At the HISS level, dangling bond on a silicon atom with two Si and one O nearest neighbors, in the vicinity of the SiO2/Si(001) interface (1.2 Å into the Si from interface 1, total charge 0, reaction: Si• + NH3 → Si-NH2 + H) (remark: one path at one site in one model; the released atom ends up bonded, not free; an end point may not be fully relaxed; the path dips below its end; not checked against measurements) shows a FS energy referenced to the separated reactants, neutral dangling bond and gas-phase NH3 of -0.12 eV.